First-principles data

According to DFT-PBEsol, AlGa2Sc2N5 (C2/m) has a volume of 10.0 Å³/atom. At the rigid-ion Morse (force field) level, Sn2AlLiO6 (R3) shows a compression modulus of 170 GPa. According to DFT-PBE, Sn2PbBaO6 (P4/mmm) (-3% axial strain along [110] at fixed cross-section) has an average nearest-neighbor distance of 2.215 Å, a d_min(Sn–first shell) of 2.049 Å and a d_max from Sn to its first coordination shell of 2.100 Å. At the DFT-PBE level, SiMoTa2O8 (P-4m2) shows a magnetization M of 0.25 μB/atom. According to DFT (LDA), PbAgPt (Imma) ([010]–[100] shear strain: +0.75%) has a theoretical VBM–CBM gap of 0.00 eV. At the HSEsol level, an isolated sheet of CuF2 shows a theoretical VBM–CBM gap of 4.71 eV. According to MACE-MPA-0 (machine-learned potential), MnVNP (Cc) (-1.6% biaxial strain in the (001) plane) has a volume of 11.2 Å³/atom. According to DFT-PBE, Al2NiCo (Cmmm) (under biaxial strain of -0.5% in the (001) plane) has a near-Fermi-level density of states (DOS, window half-width ≈ 0.2 eV) of 0.684 states/eV per atom, a total energy per atom referenced to zero strain of 0.561 meV per atom and a mean biaxial stress (tension positive) of -1.010 GPa. At the SevenNet-l3i5 (machine-learned potential) level, Co9Pt2Mn (P-3m1) shows an elastic tensor component C44 of 71.61 GPa, an isotropic Poisson ratio (VRH) of 0.287, a longitudinal wave velocity of the polycrystalline aggregate of 5.135 km s⁻¹, an aggregate shear-wave velocity V_S of 2.808 km s⁻¹ and a Debye temperature derived from elastic moduli of 411.5 K. According to PET-MAD-S 1.6 (machine-learned potential), YInGa2N4 (P2/m) has a volume of 11.4 Å³/atom. At the SCAN level, monteponite (CdO) shows a near-Fermi-level density of states (DOS, window half-width ≈ 0.2 eV) of 0.015 states/eV per atom. According to CHGNet 0.3.0 (machine-learned potential), Al2PSb (P3m1) (-3% axial strain along [11-20] at fixed cross-section) has a total energy per atom referenced to zero strain of 5.833 meV per atom and a uniaxial stress σ (positive in tension) of -2.445 GPa. At the DFT-r2SCAN level, a sheet of GaTe (on the lattice of GaSe) shows a VBM depth below vacuum of 4.61 eV. According to EAM (force field), Co2AgCu2 (R-3m) (+2.4% biaxial strain in the (0001) plane) has a total energy per atom referenced to zero strain of 9.505 meV per atom and a mean biaxial stress (tension positive) of 4.669 GPa. At the PBE+SOC level, Bi2Rb (Fd-3m) (constrained to the CsBi2 lattice) (remark: doubtful) shows a near-Fermi-level density of states (DOS, window half-width ≈ 0.2 eV) of 0.523 states/eV per atom. At the PW91 level, an isolated sheet of MoWSe4 shows a conduction band minimum below the vacuum level of 3.73 eV.